First-principles data

DFT (r2SCAN) gives a Zn atom (bonded to 4 O; 2.47 Å from the defect) at interstitial H (charge +1; as a hydroxyl; nearest metals Zn at 2.5 Å, In at 2.8 Å, In at 2.8 Å, Ga at 3.0 Å and In at 3.1 Å) in amorphous InGaZnO4 (cooled at 270 K/ps) (remark: such values missed their lab check; a learned potential made the glass; the sign means little, as η is near 1) a quadrupole coupling C_Q of ⁶⁷Zn of -20.4 MHz and a field-gradient asymmetry η of 0.98.

LAK on r²SCAN geometries gives a Zn atom (bonded to 4 O; 2.62 Å from the defect) at interstitial H (charge +1; as a hydroxyl; nearest metals Zn at 2.5 Å, Zn at 2.5 Å, Zn at 2.5 Å, Zn at 2.6 Å and Zn at 2.7 Å) in amorphous In-Zn-O with In:Zn = 1:3 (remark: such values missed their lab check; a learned potential made the glass; the sign means little, as η is near 1) a quadrupole coupling C_Q of ⁶⁷Zn of 18.5 MHz.

DFT (r2SCAN) gives a Zn atom (bonded to 4 O; to 5 O without the defect; 3.67 Å from the defect) at interstitial H (charge -1; as a hydroxyl; nearest metals Zn at 2.4 Å, Ga at 2.6 Å, Ga at 2.7 Å, Zn at 3.0 Å and Ga at 3.0 Å) in amorphous mixed oxide of indium, gallium and zinc in the atomic proportions 1:1:2 (remark: such values missed their lab check; a learned potential made the glass; metals trap two of the electrons, and in HSE06 such forms are almost never as stable as charge +1) a quadrupole coupling C_Q of ⁶⁷Zn of -29.4 MHz and a field-gradient asymmetry η of 0.60.

DFT (r2SCAN) gives a Zn atom (bonded to 4 O; 3.40 Å from the defect) at an O vacancy (charge +2; the missing O was bonded to 3 In and 2 Zn; nearest metals In at 2.0 Å, In at 2.4 Å, Zn at 2.5 Å, Zn at 2.7 Å and In at 2.7 Å) in amorphous In-Zn oxide (In:Zn = 1:1) (remark: such values missed their lab check; a learned potential made the glass) a quadrupole coupling C_Q of ⁶⁷Zn of 25.4 MHz and a field-gradient asymmetry η of 0.58.